crystal, space group, theory, result
Ac2GeMoO8, I-4, HSE06, computed least direct gap 3.97 eV; computed band gap with spin-orbit coupling 3.85 eV; computed least direct gap with spin-orbit coupling 3.90 eV
Al2GaZn8, C2/m, r2SCAN, states at the Fermi level per eV per atom of its element (Zn 3d) 0.010; states at the Fermi level per eV per atom of its element (Ga 4s) 0.075; states at the Fermi level per eV per atom of its element (Ga 4p) 0.37; states at the Fermi level per eV per atom of its element (Al 3p) 0.31